First-principles data

[GGA-PBEsol] CaFeCoC2 (I-4m2), B substituting for C, 25% B: density of states within about 0.4 eV of the Fermi level = 0.389 states/eV per atom
[r²SCAN] δ-WC, Cd_{W} center, 1 in 18: lattice constant a = 2.930 Å, lattice constant c = 2.835 Å, mean distance from the doped site to its 6 nearest neighbours = 2.355 Å, change in volume per atom = 1.224 %
[TASK] W2Co3Ni3 (R32): density of states within about 0.4 eV of the Fermi level = 0.772 states/eV per atom
[r2SCAN+SOC] antifluorite K2ReBr6 (Fm-3m) (remark: not the ground state): largest spin moment on one atom = 2.426 μB, largest orbital moment on one atom, in size = 0.018 μB